| Crystal | Space group | Case | Method | Remark | Result |
|---|---|---|---|---|---|
| CaNbO3 | Pnma | (100) surface, 11.3 Å film | DFT-PBEsol | - | surface energy γ 1.38 J/m^2 |
| Sc₄AsTe₄ | No. 87 | - | BEEF-vdW | - | formation energy per atom -1.16 eV atom⁻¹ |
| rock-salt LaTe | - | - | PET-MAD-S 1.6 (machine-learned potential) | - | elastic modulus C11 142.1 GPa; elastic modulus C12 17.78 GPa; elastic modulus C44 -0.47 GPa |
| AgInTe2 | Pna21 | (010) surface, 4.5 Å film | DFT (LDA) | - | ionization potential (IP) 5.57 eV |
| Ag₂Cu (001) | No. 129 | 11.1 Å film | DFT-r2SCAN | - | density of states N(E) averaged over approximately E_F ± 0.2 eV 0.278 states/eV per atom |
| FrScSe2 | P63/mmc | (11-20) surface, 8.0 Å film | r2SCAN+D3(BJ)+SOC | doubtful: it includes the strain energy of another functional's geometry | surface energy γ 0.46 J/m^2 |
| half-Heusler TiIrAs (110) | No. 216 | 10.4 Å film | HISS+SOC | doubtful: it includes the strain energy of another functional's geometry | surface energy γ 2.04 J/m^2 |
| Mg₂Ni₃B | No. 166 | neutral missing magnesium atom, 24-atom cell, from the pure elements | DFT-HSE06 | doubtful: it includes the strain energy of another functional's geometry | formation energy E_f 1.58 eV |
| AgPt₃Cu₂Al₁₀ | No. 38 | - | MACE-MPA-0 (machine-learned potential) | - | isotropic shear modulus μ (Hill approximation) 22.63 GPa; VRH Young's modulus 63.59 GPa; ω_max(Γ) of the simulation cell 339.6 1/cm; ΔH_mix relative to Ag₂CuAl₅ (Cmmm) and Pt₂CuAl₅ (Cmmm) 0.752 meV per atom; Poisson's ratio (Voigt–Reuss–Hill average) 0.405; longitudinal wave speed c_L in a polycrystal 4.351 km/s |
| YSc₂Al₂N₅ | No. 12 | - | DFT-r2SCAN | - | hole effective mass m_h* harmonically averaged over directions 0.477 mₑ |
| SrPdSi (001) | No. 198 | 6.5 Å film | DFT-r2SCAN | - | avg. NN distance r_NN 2.557 Å; film thickness measured between the outermost atomic centers 5.073 Å; minimum interatomic distance 2.285 Å |
| RuS | No. 129 | - | rVV10 | - | formation energy per atom -0.39 eV atom⁻¹ |
| Y₂Pt₂Bi | No. 127 | - | SOGGA | doubtful | density of states N(E) averaged over approximately E_F ± 0.4 eV 0.412 states/eV per atom |
| MgHg₄Se₃STe | No. 20 | - | SevenNet-0+D3(BJ) (machine-learned potential) | - | ω_max(Γ) of the simulation cell 329.4 1/cm; ΔH_mix relative to MgHg₄S₄Te (I4̄m2) and MgHg₄Se₄Te (I4̄m2) -13.89 meV per atom |
| In₅AsSb₄ (112̄0) | No. 166 | 4.2 Å film | HSE12s | - | calculated E_gap 0.00 eV |
| Ga₆AlAs₇ | No. 5 | neutral fluorine interstitial, 56-atom cell, from the pure elements | DFT-r2SCAN | - | formation energy E_f -2.29 eV |